Calculated properties

Fe2Rh (P4/mmm) by r2SCAN meta-GGA → avg. Bader charge (Fe) 0.35 e, avg. Bader charge (Rh) -0.69 e
AgPdSbTe3 (Pnma) by r2SCAN+rVV10 → avg. Bader charge (Ag) 0.13 e, avg. Bader charge (Pd) -0.24 e, avg. Bader charge (Sb) 0.48 e, avg. Bader charge (Te) -0.12 e
V6InSb (Pm-3) by r2SCAN meta-GGA → avg. Bader charge (V) 0.42 e, avg. Bader charge (In) -1.10 e, avg. Bader charge (Sb) -1.41 e
Zr3Te (P4/mmm) by r2SCAN meta-GGA → avg. Bader charge (Zr) 0.44 e, avg. Bader charge (Te) -1.33 e
Sc2Co3 (Immm) by r2SCAN meta-GGA → avg. Bader charge (Sc) 1.49 e, avg. Bader charge (Co) -1.00 e
BaPTe3 (P2_1/c) by r2SCAN+rVV10 → avg. Bader charge (Ba) 1.43 e, avg. Bader charge (P) -0.18 e, avg. Bader charge (Te) -0.42 e
Hf2Nb3Ge4 (Pnma) by r2SCAN meta-GGA → avg. Bader charge (Hf) 1.46 e, avg. Bader charge (Nb) 0.79 e, avg. Bader charge (Ge) -1.32 e
Cs2Pd2ThTe4 (C2/m) by r2SCAN+rVV10 → avg. Bader charge (Cs) 0.74 e, avg. Bader charge (Pd) -0.21 e, avg. Bader charge (Th) 2.00 e, avg. Bader charge (Te) -0.77 e
SrCa6Sn3N2 (Cmmm) by r2SCAN meta-GGA → avg. Bader charge (Sr) 1.30 e, avg. Bader charge (Ca) 1.35 e, avg. Bader charge (Sn) -1.78 e, avg. Bader charge (N) -2.05 e
Ba4AuSe3 (Pmmm) by r2SCAN+rVV10 → avg. Bader charge (Ba) 1.39 e, avg. Bader charge (Au) -1.21 e, avg. Bader charge (Se) -1.45 e
MgGa2I8 (C2/m) by r2SCAN+rVV10 → avg. Bader charge (Mg) 1.67 e, avg. Bader charge (Ga) 1.05 e, avg. Bader charge (I) -0.47 e
Ti2Nb3Zn2 (C2/m) by r2SCAN meta-GGA → avg. Bader charge (Ti) 0.94 e, avg. Bader charge (Nb) -0.14 e, avg. Bader charge (Zn) -0.73 e
MgCd2S3 (Imm2) by r2SCAN meta-GGA → avg. Bader charge (Mg) 1.68 e, avg. Bader charge (Cd) 0.94 e, avg. Bader charge (S) -1.18 e
Ta2PtC (R-3m) by r2SCAN meta-GGA → avg. Bader charge (Ta) 1.62 e, avg. Bader charge (Pt) -1.19 e, avg. Bader charge (C) -2.05 e
Sr2MgTeO6 (C2/m) by r2SCAN meta-GGA → avg. Bader charge (Sr) 1.63 e, avg. Bader charge (Mg) 1.77 e, avg. Bader charge (Te) 3.46 e, avg. Bader charge (O) -1.42 e
K2Cr2HAsO10 (P3_2) by r2SCAN meta-GGA → avg. Bader charge (K) 0.90 e, avg. Bader charge (Cr) 2.17 e, avg. Bader charge (H) 0.67 e, avg. Bader charge (As) 2.84 e, avg. Bader charge (O) -0.97 e